DFT results

* WVCN (Pmm2, No. 25): PBE crystallographic density Dx 11.18 g/cm3, mean nearest-neighbour (NN) spacing 2.132 angstrom, lattice constant a 2.765 angstrom, lattice constant b 2.854 angstrom, unit-cell parameter c 4.907 angstrom, avg. NN distance at the V site (6 neighbors) 2.128 angstrom
* indium monotelluride (R3m, No. 160), at the lattice parameters of InSe: PBE+D3(BJ) mean nearest-neighbour (NN) spacing 2.724 angstrom, avg. NN distance at the Te site (3 neighbors) 2.770 angstrom
* Sc₃YO₆ (R3, No. 146), under biaxial strain of +3% in the (112̄0) plane: PBE atomic volume 12.9 Å3/atom
* 2H-WSe2 (P63/mmc), +3% uniaxial strain along [11-20]: GW (G0W0 from PBE) calculated band gap 1.14 eV [lab value: WSe2 (P63/mmc): band gap = 1.2 eV (n-type)]
* Cu₂GePBi (P4mm, No. 99): PET-MAD-S 1.6 (machine-learned potential) atomic volume 19.9 Å3/atom
* GaInSb₂ (P3m1, No. 156): r2SCAN+D3(BJ) atomic volume 31.3 Å3/atom
* delta2-molybdenum mononitride, uniaxial strain ∥ [0001]: -0.5%: r2SCAN calculated band gap 0.00 eV [lab value: unstrained MoN (phase not stated): band gap = 0 eV (a metal, no gap)]
* GaInP₂ (Pmc2₁, No. 26), Pm-ordered, unlike-pair fraction 67%: GFN1-xTB (tight binding) atomic volume 24.1 Å3/atom
* TiHfSi₄ (Amm2, No. 38), +1.5% uniaxial deformation along [100], cell otherwise fixed: PET-OMat-S (machine-learned potential) E(ε) − E(0) 2.760 meV/atom, σ (uniaxial, tension positive) 3.755 GPa
* CdTlMg₂ (F4̄3m, No. 216): r2SCAN atomic volume 23.5 Å3/atom
* LiPS₃ (C2/m, No. 12), uniaxial strain ∥ [010]: +2%: PBE E(ε) − E(0) 0.332 meV/atom, σ (uniaxial, tension positive) 0.363 GPa
* PbGeBr₆ (P312, No. 149): rev-vdW-DF2 formation energy -0.82 eV per atom